Computed values

orthorhombic Ga5Hf (Cmmm) was studied in r2SCAN meta-GGA, where its density of states within about 0.2 eV of the Fermi level equals 0.386 states/eV per atom.

Within HSE06 hybrid DFT, HfMoGe2 (R-3m) is found to have a density of states within about 0.2 eV of the Fermi level of 0.380 states/eV per atom and a mean Fermi velocity of 3.985 10⁵ m/s.

TiS (P63/mmc) was studied in r2SCAN meta-GGA, where its density of states within about 0.2 eV of the Fermi level equals 0.630 states/eV per atom, its mean Fermi velocity equals 2.686 10⁵ m/s, its Drude plasma energy (mean over directions) equals 3.319 eV, its Drude plasma energy (in the basal plane) equals 3.314 eV, its Drude plasma energy (along c) equals 3.328 eV and its resistivity times mean free path, ρλ (mean over directions) equals 14.72 10⁻¹⁶ Ω m².

Within HISS, hexagonal ZnTi2 (P63/mmc) (remark: doubtful: a missing or small moment may come from starting with too little spin, or none) is found to have a density of states within about 0.2 eV of the Fermi level of 1.130 states/eV per atom.

Within r2SCAN-L, monoclinic PtZrS4 (Cm) is found to have a density of states within about 0.2 eV of the Fermi level of 0.316 states/eV per atom.

Within SCAN+rVV10, AlB2-type ZrB2 (P6/mmm) (-1.6% uniaxial strain along [1-100]) is found to have a density of states within about 0.2 eV of the Fermi level of 0.095 states/eV per atom, an energy relative to the unstrained cell of 4.613 meV/atom and a uniaxial stress, positive in tension of -9.213 GPa.

Within DFT (PBEsol), cubic CuRh2Ge (Fm-3m) is found to have a density of states within about 0.2 eV of the Fermi level of 0.390 states/eV per atom, a mean Fermi velocity of 5.175 10⁵ m/s, a Drude plasma energy (mean over directions) of 5.242 eV and a resistivity times mean free path, ρλ (mean over directions) of 12.20 10⁻¹⁶ Ω m².

hexagonal ordered Sn0.5Ge0.5 (P63mc) (uniaxially strained by +1% along [0001]) was studied in HSEsol, where its density of states within about 0.2 eV of the Fermi level equals 0.008 states/eV per atom.

Within DFT (PBEsol), monoclinic Sn2Zn3Te5 (C2/m) is found to have a density of states within about 0.2 eV of the Fermi level of 0.250 states/eV per atom.

MoIr2Si2 (P-3m1) was studied in HSE06 hybrid DFT, where its density of states within about 0.2 eV of the Fermi level equals 0.382 states/eV per atom, its shear modulus (Hill average) equals 81.07 GPa, its Young's modulus (Hill average) equals 218.8 GPa, its elastic constant C11 equals 390.8 GPa, its elastic constant C12 equals 167.5 GPa and its elastic constant C13 equals 208.2 GPa.

Within r2SCAN meta-GGA, orthorhombic AuY (Cmcm) (in the YPd lattice) is found to have a density of states within about 0.2 eV of the Fermi level of 0.636 states/eV per atom and a mean Fermi velocity of 4.193 10⁵ m/s.

monoclinic Hg5Ir2 (C2/m) was studied in DFT-LDA, where its density of states within about 0.2 eV of the Fermi level equals 0.645 states/eV per atom.

Within HSE06 hybrid DFT, tetragonal molybdenum dioxide (under +2.4% shear between [110] and [001]) is found to have a density of states within about 0.2 eV of the Fermi level of 0.074 states/eV per atom, a spin polarisation near the Fermi level of 100 %, a largest spin moment on one atom of 1.355 μB, an energy relative to the unstrained cell of 2.136 meV/atom and a shear stress of 2.539 GPa.

cubic CoMn2Ge (F-43m) was studied in PBEsol+SOC (remark: doubtful), where its density of states within about 0.2 eV of the Fermi level equals 1.081 states/eV per atom, its largest spin moment on one atom equals 3.145 μB and its largest orbital moment on one atom, in size equals 0.055 μB.

tetragonal PdMgSrGe2 (I-4m2) was studied in DFT (PBEsol), where its density of states within about 0.2 eV of the Fermi level equals 0.334 states/eV per atom, its shear modulus (Hill average) equals 42.87 GPa, its Young's modulus (Hill average) equals 107.5 GPa, its elastic constant C11 equals 119.4 GPa, its elastic constant C12 equals 38.23 GPa and its elastic constant C13 equals 51.16 GPa.

Within LAK, tetragonal VWTa2 (P4/mmm) is found to have a density of states within about 0.2 eV of the Fermi level of 1.218 states/eV per atom and a mean Fermi velocity of 4.690 10⁵ m/s.